Simulation summary

| formula | symmetry | case | method | remark | result |
|---|---|---|---|---|---|
| La$_{3}$Pt$_{4}$Ge$_{2}$(110) surface | C2/m, no. 12 | 8.0 Å film | r²SCAN+SOC | - | density of states within about 0.2 eV of the Fermi level 0.632 states/eV per atom |
| UPt3 | P63/mmc | (0001) surface, 7.4 Å film | DFT-r2SCAN | doubtful: the cell isn't fully relaxed | density of states within about 0.2 eV of the Fermi level 0.679 states/eV per atom; spin polarisation near the Fermi level 79.16 %; largest spin moment on one atom 2.072 μB |
| URhIn | P$\bar{6}$2m, no. 189 | - | DFT (LDA) | - | density of states within about 0.2 eV of the Fermi level 2.204 states/eV per atom; spin polarisation near the Fermi level 61.10 %; largest spin moment on one atom 1.596 μB |
| BaNiSn$_{2}$(11$\bar{2}$0) surface | R$\bar{3}$m, no. 166 | 6.5 Å film | r²SCAN+rVV10 | - | density of states within about 0.2 eV of the Fermi level 0.647 states/eV per atom |